First-principles data

According to r²SCAN+rVV10, a free-standing (210) slab of antipolar orthorhombic (Pbca) Hf₀.₅Zr₀.₅O₂ with 5 cation layers (bare slab with cations ordered in alternating Hf and Zr planes, Miller indices for a 10.0 × 5.2 × 5.1 Å cell) (remark: not checked against measurements) has a mean bond length of O bound to 2 cations (at the face with the higher vacuum level) of 2.00 Å, a mean Bader charge of O bound to 2 cations (at the face with the higher vacuum level) of -1.27 e, a mean bond length of O bound to 3 cations (at the face with the higher vacuum level) of 2.16 Å and a mean Bader charge of O bound to 3 cations (at the face with the higher vacuum level) of -1.32 e.
At the r²SCAN+rVV10 level, a free-standing HfO₂ slab (parent phase: monoclinic P21/c, orientation: (011), cation layers: 8) (under +1.5% biaxial strain, clean surfaces) (remark: not checked against measurements) shows a mean bond length of O bound to 2 cations (at the surface) of 1.97 Å, a mean Bader charge of O bound to 2 cations (at the surface) of -1.22 e, a mean bond length of O bound to 3 cations (at the surface) of 2.12 Å and a mean Bader charge of O bound to 3 cations (at the surface) of -1.32 e.
According to r²SCAN+rVV10, a free-standing (111) film of 5 cation layers cut from polar orthorhombic (Pca21) ZrO2 (polar axis c, 1×2 cell, with 1 × (O²⁻ added on the positive face and O²⁻ taken off on the negative face) per 92 Å² cell) (remark: not checked against measurements) has a mean bond length of O bound to 2 cations (at the polarization's negative face) of 2.02 Å, a mean Bader charge of O bound to 2 cations (at the polarization's negative face) of -1.28 e, a mean bond length of O bound to 3 cations (at the polarization's negative face) of 2.17 Å, a mean Bader charge of O bound to 3 cations (at the polarization's negative face) of -1.34 e, a mean bond length of O bound to 4 cations (at the polarization's negative face) of 2.19 Å and a mean Bader charge of O bound to 4 cations (at the polarization's negative face) of -1.35 e.
According to r²SCAN+rVV10, a free-standing TiO₂(001) thin film (rutile, P42/mnm, 3 cation layers) (adsorbates: none, symmetry: constrained) (remark: not checked against measurements; keeps its phase only while its symmetry is held) has a mean bond length of O bound to 2 cations (at the surface) of 1.93 Å and a mean Bader charge of O bound to 2 cations (at the surface) of -1.15 e.
According to r²SCAN+rVV10, a free-standing SnO₂(100) thin film (rutile, P42/mnm, 5 cation layers) (unpassivated) (remark: not checked against measurements) has a mean bond length of O bound to 2 cations (at the surface) of 2.00 Å, a mean Bader charge of O bound to 2 cations (at the surface) of -1.16 e, a mean bond length of O bound to 3 cations (at the surface) of 2.10 Å and a mean Bader charge of O bound to 3 cations (at the surface) of -1.27 e.